Relaxed structures from a DFT study of interstitial C near the interface of amorphous Al2O3 on amorphous InGaZnO4

They can include metastable forms and reference structures, such as a clean host or a free molecule. Learned potentials proposed many of the starting structures, and made any amorphous part.

A periodic cell (Al52CGa20In20O158Zn20, charge +2), relaxed in r2SCAN:
271
Lattice="11 0 0 0 11 0 0 0 25.6374" pbc="T T T"
O 7.598 9.487 0.234
Ga 8.329 3.761 0.315
O 0.307 9.93 0.254
In 2.61 3.958 0.505
Zn 7.008 0.269 0.707
Zn 3.592 0.541 0.694
O 5.729 7.188 0.672
In 9.438 9.103 1.05
Ga 5.726 5.308 1.092
O 9.007 5.337 1.092
In 3.608 7.514 1.101
O 5.89 3.248 1.189
In 10.982 6.155 1.182
O 1.422 7.732 1.163
O 3.872 5.384 1.364
O 9.112 2.671 1.615
Zn 0.012 2.908 1.637
O 3.378 9.822 1.622
O 3.138 2.208 1.652
O 0.456 0.99 1.756
Zn 1.498 9.666 1.838
O 0.962 4.473 2.195
O 5.861 0.308 2.377
O 8.8 10.653 2.422
O 9.647 7.565 2.547
Ga 5.811 2.142 2.583
O 6.423 5.58 2.895
Zn 8.462 5.842 2.928
Ga 10.37 0.338 3.069
O 4.321 7.706 3.123
Ga 2.871 2.026 3.435
Zn 8.86 2.917 3.499
O 0.404 9.757 3.475
In 4.31 9.888 3.505
O 1.043 6.721 3.724
O 7.167 2.144 3.849
O 4.608 2.728 3.902
Zn 4.988 4.736 3.954
Ga 1.356 4.879 3.971
Ga 10.744 8.016 3.967
In 7.38 10.938 4.097
O 2.98 0.384 4.208
O 9.359 4.589 4.251
Zn 2.861 7.147 4.255
O 1.689 3.011 4.391
In 6.047 7.347 4.35
O 10.119 1.499 4.482
O 6.042 9.406 4.494
O 3.219 5.221 4.593
O 7.952 6.965 5.048
Zn 1.628 10.198 4.968
O 2.949 8.821 5.178
O 8.798 10.058 5.384
Ga 5.738 2.455 5.474
Zn 0.142 2.936 5.637
O 6.162 4.27 5.577
O 10.751 8.195 5.776
O 6.534 0.893 5.9
O 0.853 4.885 5.886
In 8.285 5.057 5.938
O 5.083 6.834 6.199
In 9.78 0.505 6.436
In 2.795 4.043 6.355
O 4.161 2.365 6.622
In 8.739 8.306 6.623
Zn 0.326 6.533 6.66
O 0.909 10.826 6.667
Zn 2.737 0.893 7.024
In 3.812 8.231 6.994
O 9.801 2.59 7.065
O 1.535 2.527 7.191
Zn 5.696 5.348 7.347
O 9.48 6.313 7.316
O 4.124 10.353 7.334
In 6.285 10.845 7.619
O 1.699 7.646 7.654
Ga 0.761 9.28 7.71
O 7.511 4.492 7.821
O 7.041 8.88 7.763
O 8.371 0.483 8.038
O 3.942 4.549 8.096
O 10.023 9.282 8.261
In 8.08 2.562 8.444
O 6.067 1.896 8.648
Ga 4.352 2.633 8.55
In 0.235 2.956 8.754
Zn 8.846 5.529 8.957
O 3.24 1.107 9.101
O 4.165 8.292 9.115
Ga 3.792 10.175 9.226
O 5.81 6.061 9.3
O 1.825 9.725 9.311
In 6.282 8.179 9.532
O 9.422 3.723 9.692
Zn 1.779 7.669 9.666
In 9.354 10.628 9.737
O 10.81 1.179 9.883
O 5.609 10.402 9.852
Ga 4.244 5.245 9.955
Zn 1.577 0.483 10.113
O 1.638 3.763 10.063
O 8.181 7.001 10.135
O 4.46 3.384 10.322
Zn 6.168 1.253 10.504
O 0.172 6.732 10.469
O 8.108 1.186 10.593
O 2.894 6.431 10.669
Zn 6.832 5.832 11.063
Ga 2.918 2.934 11.226
Ga 9.691 7.484 11.209
O 9.863 9.338 11.407
In 9.506 2.31 11.537
In 1.094 5.171 11.569
O 2.289 1.293 11.717
Ga 4.145 7.482 11.671
O 5.899 8.331 11.742
O 3.389 9.357 11.735
O 5.08 5.745 11.77
Zn 5.16 10.289 12.102
O 5.315 1.214 12.199
O 10.747 3.615 12.361
O 2.77 4.156 12.574
O 8.201 5.419 12.633
C 8.576 6.701 12.728
O 10.411 0.756 12.835
Ga 10.626 9.835 13.075
Ga 1.208 1.29 13.151
O 0.842 8.329 13.326
Zn 4.352 4.844 13.405
O 7.915 7.518 13.404
Ga 2.585 9.159 13.381
O 7.989 2.286 13.545
O 0.507 5.622 13.546
O 4.039 7.591 13.538
Ga 6.081 2.053 13.596
Ga 6.052 8.202 13.71
O 6.038 3.877 13.763
O 6.078 10.023 14
O 1.516 10.664 13.964
Al 0.052 4.02 14.128
Al 7.822 4.184 14.072
O 1.029 2.552 14.353
Al 0.666 7.007 14.527
O 9.563 9.954 14.558
In 9.31 1.093 14.851
O 9.43 3.89 14.886
O 7.463 5.54 15.2
O 3.164 9.203 15.168
O 5.408 1.48 15.275
O 4.186 5.635 15.329
Al 3.75 7.476 15.421
O 2.061 6.739 15.514
O 10.213 7.204 15.48
O 5.755 7.554 15.456
Al 6.139 10.861 15.577
O 3.11 3.376 15.843
Al 1.982 10.359 15.797
O 0.697 4.287 16.026
Al 5.838 5.701 15.979
Al 9.857 8.928 15.958
O 7.78 0.313 16.15
Al 1.436 2.528 16.115
Al 2.485 5.036 16.055
Al 8.695 6.468 16.132
O 2.244 0.98 16.299
O 10.543 1.899 16.417
Al 4.634 2.717 16.414
O 8.281 8.222 16.445
O 0.464 9.594 16.417
Al 9.821 3.576 16.713
O 5.768 4.064 16.808
O 5.555 9.744 16.817
Al 6.607 8.239 17.012
O 8.1 2.79 17.228
O 8.981 5.14 17.273
O 3.928 7.637 17.33
O 6.69 6.368 17.488
Al 7.311 4.306 17.676
O 2.723 10.123 17.667
Al 7.899 1.12 17.758
O 2.505 5.232 17.823
O 4.323 1.859 17.904
Al 4.208 9.291 17.878
O 1.556 2.583 18.056
Al 2.642 1.035 18.165
Al 0.957 9.551 18.161
Al 2.748 6.854 18.416
O 10.348 3.492 18.519
O 1.389 7.918 18.599
O 6.516 0.516 18.663
O 9.35 0.788 18.724
Al 10.91 1.785 18.717
Al 1.189 4.305 18.686
O 10.232 9.085 18.698
O 0.91 0.214 18.843
O 6.803 8.511 18.77
O 0.144 5.731 18.951
Al 7.243 6.789 19.228
Al 9.483 5.026 19.282
O 7.515 4.69 19.39
O 8.972 6.813 19.411
Al 10.713 7.423 19.36
Al 5.138 1.487 19.486
O 4.57 9.322 19.648
Al 9.484 10.315 19.714
Al 6.404 9.966 19.843
O 3.356 0.863 19.89
O 3.501 6.712 19.993
O 1.941 4.229 20.362
O 5.982 6.371 20.395
O 0.487 1.924 20.476
O 5.999 2.778 20.468
O 8.004 10.218 20.569
Al 1.006 0.201 20.759
Al 6.182 4.598 20.823
Al 4.88 7.748 20.791
O 5.574 0.333 20.897
O 2.076 9.747 20.857
O 9.822 4.676 20.997
Al 3.777 10.449 20.982
Al 2.993 5.459 21.118
O 0.136 7.462 21.074
O 10.459 10.416 21.13
Al 1.35 2.997 21.513
O 6.239 8.771 21.478
O 4.422 4.559 21.669
Al 6.622 1.639 21.84
Al 1.692 8.172 21.819
Al 0.102 5.767 21.879
O 3.644 8.273 22.03
O 1.877 6.283 22.201
Al 7.618 9.613 22.185
O 8.287 2.33 22.267
O 7.215 4.846 22.328
Al 8.886 4.177 22.423
O 2.743 2.445 22.517
O 1.042 0.48 22.564
O 0.524 3.996 22.673
O 3.898 10.926 22.789
Al 4.184 3.36 22.946
Al 10.637 10.253 22.912
O 7.008 0.1 23.037
O 9.096 9.078 23.022
O 9.823 5.925 23.142
O 5.645 2.385 23.152
Al 2.511 0.856 23.34
O 0.805 8.875 23.306
O 5.053 6.45 23.6
Al 6.606 5.768 23.724
Al 4.173 7.919 23.66
Al 9.311 7.458 23.791
Al 5.377 10.835 23.781
Al 8.734 1.72 23.889
O 10.033 0.539 24.214
O 9.353 3.534 24.213
O 7.607 7.172 24.21
O 5.388 9.127 24.276
Al 0.134 3.958 24.355
O 4.1 3.485 24.709
O 2.86 8.05 24.794
O 2.185 0.541 24.998
Al 5.751 2.649 25.042
Al 1.078 8.404 25.038
O 6.728 4.618 25.11
O 7.538 1.962 25.201
O 1.033 5.169 25.241
Al 6.587 8.226 25.222
O 5.237 0.819 25.266
O 10.304 7.673 25.253
O 0.628 2.595 25.359
Al 0.479 0.762 25.52

A periodic cell (Al52CGa20In20O158Zn20, charge +1, net moment 1 μB), relaxed in r2SCAN:
271
Lattice="11 0 0 0 11 0 0 0 25.6374" pbc="T T T"
O 7.58 9.49 0.209
O 0.287 9.92 0.234
Ga 8.31 3.774 0.321
In 2.581 3.954 0.504
Zn 7.021 0.275 0.735
Zn 3.57 0.546 0.702
O 5.704 7.185 0.657
In 9.415 9.098 1.037
Ga 5.696 5.3 1.081
O 8.978 5.342 1.122
In 3.58 7.516 1.087
O 5.841 3.24 1.171
In 10.958 6.154 1.213
O 1.397 7.73 1.156
O 3.841 5.387 1.337
O 9.095 2.67 1.598
Zn 10.994 2.899 1.641
O 3.33 9.822 1.603
O 0.417 0.975 1.739
O 3.089 2.212 1.658
Zn 1.453 9.661 1.851
O 0.94 4.463 2.201
O 5.801 0.303 2.361
O 8.739 10.671 2.374
O 9.612 7.582 2.54
Ga 5.747 2.14 2.57
O 6.379 5.559 2.867
Ga 10.314 0.333 3.044
Zn 8.434 5.848 2.972
O 4.271 7.705 3.093
Ga 2.805 2.049 3.447
Zn 8.816 2.921 3.482
O 0.347 9.762 3.484
In 4.236 9.893 3.497
O 0.977 6.719 3.702
O 7.124 2.14 3.804
O 4.555 2.725 3.892
Zn 4.929 4.738 3.941
Ga 1.293 4.881 3.993
Ga 10.693 8.021 3.981
In 7.317 10.946 4.075
O 2.897 0.395 4.185
Zn 2.806 7.138 4.222
O 9.362 4.56 4.275
In 6.005 7.337 4.282
O 10.079 1.514 4.438
O 1.62 3.018 4.422
O 5.982 9.405 4.482
O 3.157 5.219 4.576
O 7.914 6.886 4.954
Zn 1.551 10.25 5.005
O 2.871 8.854 5.083
O 8.756 10.053 5.337
Ga 5.674 2.472 5.477
O 6.114 4.281 5.533
Zn 0.071 3.003 5.663
O 10.631 8.156 5.795
O 6.554 0.946 5.902
O 0.811 4.924 5.921
In 8.245 4.991 5.959
O 5.016 6.835 6.107
In 9.708 0.561 6.357
In 2.76 4.087 6.396
In 8.611 8.248 6.506
O 4.112 2.373 6.611
Zn 0.212 6.533 6.749
O 0.775 10.801 6.716
In 3.801 8.298 6.866
O 9.71 2.626 7.038
Zn 2.679 0.96 7.062
O 1.473 2.576 7.254
Zn 5.592 5.364 7.304
O 4.052 10.417 7.27
O 9.332 6.303 7.397
O 1.696 7.676 7.584
O 6.939 8.862 7.601
In 6.237 10.85 7.578
O 7.384 4.395 7.79
Ga 0.771 9.287 7.804
O 8.373 0.408 8.01
O 3.936 4.531 8.111
In 8.009 2.508 8.459
Ga 4.341 2.692 8.575
O 10.088 9.023 8.583
O 6.005 1.847 8.686
In 0.161 3.072 8.784
Zn 8.41 5.525 9.034
O 4.093 8.316 8.985
O 3.234 1.166 9.123
O 5.904 6.112 9.191
Ga 3.778 10.225 9.173
O 1.859 9.795 9.32
In 6.225 8.172 9.418
Zn 2.208 7.632 9.542
O 9.314 3.664 9.707
O 5.612 10.322 9.749
In 9.267 10.692 9.759
O 10.768 1.213 9.87
O 8.197 7.272 10.026
Zn 1.556 0.529 10.133
Ga 9.965 7.857 10.118
Ga 4.628 5.274 10.202
O 1.397 3.813 10.329
O 4.434 3.416 10.394
O 0.485 6.911 10.357
Zn 6.06 1.135 10.547
O 8.002 1.188 10.589
O 3.175 6.415 10.739
Ga 2.84 2.999 11.274
O 9.836 9.333 11.286
In 9.534 2.217 11.454
O 2.192 1.355 11.741
In 1.347 5.493 11.667
O 8.85 5.508 11.756
Zn 7.296 6.746 11.824
O 3.41 9.311 11.848
O 5.441 5.893 11.907
Ga 4.255 7.485 11.964
O 5.926 8.432 12.101
O 5.227 1.17 12.258
Zn 5.012 10.281 12.447
O 10.145 3.922 12.522
O 2.843 4.245 12.609
C 8.972 4.612 12.592
O 10.292 0.922 12.883
Ga 9.849 8.966 13.096
Ga 1.105 1.135 13.18
O 8.325 7.839 13.254
Zn 4.454 4.866 13.395
O 0.59 8.223 13.429
Ga 2.349 9.037 13.365
O 3.291 7.268 13.499
O 0.56 5.539 13.635
Ga 6.026 1.969 13.669
O 7.885 2.123 13.769
O 6.024 3.81 13.839
Ga 6.743 8.488 13.897
O 1.652 10.658 14.021
O 6.276 10.234 14.132
Al 7.835 3.978 14.156
O 1 2.545 14.298
Al 0.039 4.013 14.333
O 9.565 9.905 14.644
Al 0.68 6.931 14.658
In 9.354 1.014 14.863
O 9.428 3.733 15.055
O 7.519 5.545 15.071
O 3.224 9.161 15.126
O 4.211 5.648 15.337
Al 3.713 7.448 15.338
O 5.792 7.59 15.29
O 5.386 1.477 15.387
O 10.249 7.16 15.643
O 2.035 6.72 15.717
Al 6.21 10.944 15.743
O 3.122 3.365 15.843
Al 2.074 10.348 15.767
Al 5.894 5.699 15.871
Al 1.454 2.499 16.106
O 0.741 4.262 16.069
Al 2.532 5.019 16.1
Al 8.679 6.443 16.126
Al 9.903 8.915 16.088
O 7.862 0.293 16.282
O 2.283 0.974 16.324
Al 4.639 2.736 16.447
O 8.247 8.213 16.4
O 0.541 9.588 16.412
O 10.587 1.845 16.517
Al 9.756 3.472 16.823
O 5.8 4.077 16.764
O 5.572 9.729 16.84
Al 6.577 8.21 16.991
O 8.941 5.097 17.282
O 4.003 7.612 17.324
O 8.074 2.762 17.361
O 6.704 6.366 17.413
Al 7.283 4.298 17.703
O 2.773 10.118 17.673
Al 7.924 1.094 17.859
O 2.565 5.182 17.873
Al 4.234 9.26 17.886
O 4.337 1.908 17.955
O 1.58 2.571 18.078
Al 1.02 9.544 18.136
Al 2.669 1.034 18.175
Al 2.783 6.838 18.383
O 10.352 3.468 18.566
O 1.423 7.909 18.599
O 10.234 9.063 18.605
O 6.5 0.486 18.689
Al 10.94 1.75 18.697
Al 1.201 4.286 18.684
O 0.937 0.186 18.849
O 9.375 0.767 18.795
O 6.794 8.481 18.76
O 0.145 5.716 18.897
Al 7.242 6.769 19.212
Al 9.487 5.027 19.267
Al 10.737 7.404 19.313
O 7.486 4.724 19.398
O 8.979 6.813 19.377
Al 5.14 1.478 19.514
O 4.577 9.308 19.662
Al 9.504 10.257 19.705
O 3.372 0.846 19.904
Al 6.404 9.936 19.85
O 3.492 6.711 19.993
O 1.906 4.232 20.38
O 5.972 6.371 20.388
O 0.495 1.894 20.477
O 6.01 2.774 20.478
O 8.018 10.164 20.559
Al 1.01 0.178 20.758
Al 6.167 4.6 20.831
Al 4.871 7.738 20.793
O 5.587 0.322 20.918
O 2.086 9.733 20.861
O 9.808 4.686 20.985
O 0.143 7.444 21.035
Al 3.782 10.431 20.993
Al 2.978 5.457 21.11
O 10.48 10.351 21.116
Al 1.326 2.986 21.517
O 6.233 8.759 21.488
O 4.406 4.547 21.658
Al 1.686 8.16 21.809
Al 6.62 1.635 21.854
Al 0.093 5.763 21.869
O 3.638 8.263 22.031
O 1.866 6.274 22.206
Al 7.611 9.604 22.189
O 8.283 2.33 22.272
O 7.207 4.845 22.329
Al 8.882 4.182 22.421
O 2.723 2.437 22.515
O 1.031 0.455 22.564
O 0.489 3.983 22.674
O 3.89 10.921 22.793
Al 4.165 3.353 22.943
Al 10.631 10.235 22.909
O 7.005 0.092 23.044
O 9.089 9.07 23.023
O 9.808 5.927 23.125
O 5.63 2.384 23.151
Al 2.498 0.847 23.339
O 0.788 8.848 23.296
O 5.038 6.435 23.584
Al 6.593 5.762 23.725
Al 4.159 7.905 23.66
Al 9.296 7.452 23.792
Al 5.369 10.826 23.788
Al 8.722 1.723 23.898
O 10.019 0.537 24.202
O 9.331 3.543 24.218
O 7.591 7.169 24.203
O 5.369 9.116 24.269
Al 0.112 3.956 24.361
O 4.075 3.479 24.701
O 2.838 8.035 24.781
O 2.168 0.542 24.995
Al 5.726 2.634 25.041
Al 1.056 8.388 25.035
O 6.715 4.618 25.11
O 7.517 1.958 25.199
O 1 5.171 25.248
Al 6.57 8.223 25.218
O 5.214 0.813 25.263
O 10.284 7.659 25.25
O 0.609 2.59 25.353
Al 0.461 0.755 25.512

A periodic cell (Al52CGa20In20O158Zn20, charge +1, net moment 1 μB), relaxed in r2SCAN:
271
Lattice="11 0 0 0 11 0 0 0 25.6374" pbc="T T T"
O 7.581 9.487 0.233
Ga 8.306 3.768 0.323
O 0.294 9.928 0.257
In 2.583 3.954 0.514
Zn 6.978 0.265 0.708
Zn 3.567 0.543 0.707
O 5.707 7.183 0.662
Ga 5.702 5.301 1.093
O 8.976 5.347 1.097
In 3.587 7.516 1.101
In 9.422 9.102 1.058
O 5.865 3.239 1.185
In 10.958 6.154 1.184
O 1.403 7.729 1.158
O 3.848 5.388 1.341
O 9.101 2.675 1.605
O 3.356 9.824 1.631
O 3.115 2.207 1.666
Zn 0.003 2.911 1.655
O 0.433 0.989 1.755
Zn 1.478 9.652 1.857
O 0.952 4.489 2.191
O 5.841 0.302 2.375
O 8.797 10.637 2.439
O 9.653 7.567 2.547
Ga 5.797 2.136 2.586
O 6.405 5.558 2.879
Zn 8.457 5.842 2.954
Ga 10.371 0.324 3.082
O 4.302 7.701 3.113
Ga 2.857 2.029 3.458
Zn 8.859 2.902 3.5
O 0.407 9.755 3.506
In 4.279 9.886 3.526
O 1.04 6.73 3.746
O 7.164 2.129 3.837
O 4.604 2.712 3.912
Zn 4.994 4.716 3.983
Ga 1.347 4.885 3.983
Ga 10.733 8.014 3.987
In 7.369 10.929 4.104
O 2.942 0.388 4.24
O 9.398 4.571 4.239
Zn 2.86 7.145 4.274
In 6.038 7.323 4.315
O 1.653 3.026 4.369
O 10.115 1.5 4.476
O 6.036 9.386 4.482
O 3.222 5.221 4.604
O 7.956 6.909 4.981
Zn 1.604 10.192 5.045
O 2.969 8.841 5.161
O 8.774 10.066 5.429
Ga 5.752 2.447 5.489
Zn 0.148 2.962 5.65
O 6.193 4.256 5.566
O 10.696 8.196 5.801
O 6.567 0.889 5.917
O 0.868 4.91 5.915
In 8.317 5.004 5.938
O 5.123 6.823 6.198
In 9.769 0.556 6.432
In 2.811 4.091 6.407
O 4.172 2.399 6.618
In 8.669 8.257 6.557
Zn 0.32 6.555 6.697
O 0.827 10.778 6.742
Zn 2.763 0.917 7.043
O 9.767 2.641 7.041
In 3.878 8.261 6.965
O 1.546 2.532 7.169
O 9.45 6.33 7.325
O 4.173 10.366 7.33
Zn 5.741 5.361 7.368
O 1.749 7.679 7.604
In 6.35 10.839 7.65
O 7.508 4.484 7.819
O 7.051 8.846 7.778
Ga 0.766 9.281 7.846
O 8.439 0.437 8.098
O 4.027 4.57 8.141
In 8.116 2.577 8.482
Ga 4.397 2.656 8.546
O 6.095 1.891 8.615
O 10.111 9.043 8.691
In 0.27 3.001 8.764
Zn 8.774 5.549 8.969
O 3.305 1.132 9.087
O 4.241 8.273 9.108
Ga 3.862 10.179 9.217
O 1.938 9.723 9.324
O 5.983 6.02 9.424
Zn 2.074 7.625 9.573
In 6.377 8.137 9.606
O 10.939 1.157 9.679
O 9.499 3.826 9.671
O 5.65 10.426 9.896
In 9.366 10.87 9.91
O 1.713 3.82 10.03
Ga 4.405 5.225 10.047
Zn 1.652 0.492 10.091
O 8.303 7.08 10.195
O 0.378 6.797 10.326
Ga 9.975 7.927 10.279
O 4.532 3.357 10.364
Zn 6.128 1.376 10.524
O 8.085 1.492 10.548
O 3.019 6.384 10.696
Ga 2.935 2.95 11.223
Zn 7.026 5.646 11.228
O 9.917 9.447 11.384
In 1.114 5.204 11.529
O 2.261 1.327 11.713
In 9.159 2.825 11.675
Ga 4.192 7.47 11.708
O 3.394 9.348 11.72
O 5.904 8.396 11.843
O 5.188 5.789 11.872
Zn 5.129 10.342 12.012
O 5.241 1.248 12.203
O 10.993 3.372 12.342
O 8.11 4.55 12.321
O 2.767 4.183 12.569
O 10.211 0.806 12.8
C 8.968 7.317 12.808
Ga 0.936 1.511 12.935
Ga 10.658 9.911 13.075
O 8.031 7.669 13.341
O 0.834 8.329 13.308
Ga 2.513 9.222 13.329
Zn 4.34 4.834 13.412
O 0.419 5.579 13.485
O 3.961 7.632 13.564
Ga 5.952 2.002 13.677
O 7.832 2.16 13.682
Ga 5.8 8.361 13.763
O 1.387 10.736 13.849
O 5.899 3.815 13.962
Al 7.741 4.087 14.014
O 6.028 10.133 14.046
Al 0.062 3.977 14.139
O 1.005 2.495 14.404
Al 0.614 6.985 14.449
O 9.534 9.926 14.533
In 9.264 1.066 14.846
O 9.404 3.792 14.835
O 7.456 5.579 15.044
O 3.068 9.242 15.142
O 4.138 5.668 15.345
O 5.327 1.455 15.371
O 10.181 7.196 15.437
Al 3.642 7.487 15.428
O 5.738 7.569 15.43
O 1.984 6.717 15.478
Al 1.867 10.419 15.68
Al 6.112 10.885 15.652
O 3.074 3.383 15.863
Al 5.83 5.684 15.893
Al 9.834 8.919 15.935
O 0.655 4.28 16.018
Al 1.414 2.511 16.13
Al 2.445 5.037 16.051
Al 8.656 6.453 16.072
O 7.767 0.273 16.201
O 2.221 0.967 16.319
Al 4.597 2.74 16.442
O 8.26 8.21 16.416
O 0.422 9.617 16.402
O 10.511 1.868 16.47
Al 9.783 3.549 16.686
O 5.747 4.084 16.802
O 5.518 9.72 16.832
Al 6.59 8.231 16.995
O 8.06 2.775 17.236
O 8.935 5.119 17.205
O 3.859 7.645 17.311
O 6.684 6.364 17.425
Al 7.284 4.297 17.663
O 2.697 10.133 17.721
Al 7.87 1.111 17.779
O 2.461 5.235 17.819
O 4.28 1.896 17.944
Al 4.165 9.286 17.883
O 1.527 2.581 18.062
Al 0.943 9.562 18.14
Al 2.614 1.018 18.175
Al 2.703 6.852 18.414
O 10.309 3.501 18.508
O 1.347 7.917 18.582
O 6.47 0.507 18.665
Al 10.869 1.783 18.685
Al 1.153 4.299 18.682
O 10.205 9.089 18.691
O 0.864 0.215 18.844
O 9.307 0.797 18.758
O 6.777 8.493 18.757
O 0.114 5.729 18.948
Al 7.215 6.769 19.194
Al 9.459 5.02 19.275
Al 10.682 7.427 19.344
O 7.49 4.697 19.37
O 8.944 6.803 19.381
Al 5.102 1.484 19.5
O 4.55 9.308 19.652
Al 9.463 10.312 19.715
Al 6.375 9.954 19.835
O 3.321 0.856 19.913
O 3.466 6.712 19.987
O 1.907 4.23 20.36
O 5.949 6.36 20.367
O 0.451 1.928 20.466
O 5.982 2.774 20.472
O 7.976 10.199 20.561
Al 0.976 0.206 20.75
Al 6.155 4.594 20.818
Al 4.856 7.74 20.785
O 5.55 0.325 20.902
O 2.041 9.742 20.858
O 9.788 4.676 20.992
Al 3.744 10.432 20.987
Al 2.962 5.457 21.112
O 0.104 7.46 21.063
O 10.431 10.417 21.136
Al 1.317 2.993 21.507
O 6.216 8.752 21.479
O 4.393 4.555 21.662
Al 6.6 1.631 21.845
Al 1.658 8.172 21.814
Al 0.071 5.767 21.87
O 3.62 8.275 22.024
O 1.846 6.284 22.195
Al 7.591 9.605 22.181
O 8.263 2.329 22.273
O 7.189 4.848 22.321
Al 8.861 4.178 22.424
O 2.714 2.449 22.515
O 1.018 0.485 22.558
O 0.491 3.994 22.669
O 3.869 10.921 22.791
Al 4.158 3.359 22.946
Al 10.614 10.257 22.913
O 6.979 0.092 23.033
O 9.07 9.078 23.022
O 5.618 2.383 23.15
O 9.791 5.929 23.132
Al 2.486 0.859 23.339
O 0.779 8.875 23.304
O 5.028 6.448 23.579
Al 6.58 5.767 23.722
Al 4.151 7.919 23.655
Al 9.287 7.46 23.791
Al 5.35 10.832 23.781
Al 8.718 1.727 23.897
O 10.014 0.541 24.216
O 9.331 3.538 24.214
O 7.582 7.171 24.206
O 5.368 9.123 24.272
Al 0.114 3.954 24.355
O 4.073 3.48 24.708
O 2.839 8.053 24.788
O 2.165 0.545 24.997
Al 5.726 2.645 25.042
Al 1.058 8.405 25.039
O 6.703 4.614 25.103
O 7.514 1.958 25.199
O 1.007 5.171 25.234
O 10.282 7.674 25.249
Al 6.569 8.227 25.224
O 5.21 0.815 25.263
O 0.609 2.595 25.361
Al 0.462 0.762 25.529
